First-principles data

We ran r2SCAN on MgIn2O4 (Cmcm) and found that its ρ_calc is 6.473 g/cm³, its ⟨dNN⟩ is 2.133 angstrom, its cell parameter a is 3.072 angstrom, its b is 10.32 angstrom, its length of lattice vector c is 10.29 angstrom and its ⟨dNN⟩ (In site, 6-fold coordination) is 2.183 angstrom.

We ran WC on Bi2O2Se (I4/mmm) (+1.5% biaxial strain in the (110) plane) and found that its strain energy per atom is 4.076 meV/atom and its average in-plane stress (tensile positive) is 2.417 GPa.